Compound  Symmetry  Case  Method  Aluminum-27 nuclear quadrupole coupling eQV_zz/h [MHz]  ∫(ρ↑ − ρ↓) dV over the atom's Voronoi cell [electrons]
α-Al2O3  R-3c  Ta-for-Al substitution (Ta_Al), charge +1, spin 1/2, about C1 symmetry, nucleus: Al with 6 O at 1.85 to 1.98 Å, 3.59 Å from the atom with the most spin  r2SCAN on HSE06 geometries  1.67  0.004
wurtzite AlN  P63mc  Ge on Al's site next to Ti on Al's site, charge -1, spin 1/2, about Cs symmetry, nucleus: Al with 4 N at 1.83 to 1.91 Å, 3.29 Å from the atom with the most spin, mean of 2 alike  DD-PBE0 on HSE06 geometries  -5.75  0.003